crystal & space group & system & theory & remark & result \\
\hline
zinc-blende InP & F-43m & P on In's site next to P on In's site, charge +1, spin 1/2, about C1 symmetry & PBEsol on HSE06 geometries & this charge is never the stable one & summed spin population Σρ(In) 0.20 electrons; summed spin population Σρ(P) 0.80 electrons \\
bixbyite In2O3 & Ia-3 & Si on In's site next to Zn on In's site, charge +1, spin 1/2, on the In site with 6 O at a mean 2.19 Å and the In site with 6 O at a mean 2.19 Å, about C1 symmetry & HSE06 hybrid DFT & a lower, rearranged state exists & summed spin population Σρ(In) -0.02 electrons; summed spin population Σρ(O) 1.03 electrons; summed spin population Σρ(Si) -0.01 electrons; summed spin population Σρ(Zn) 0.00 electrons \\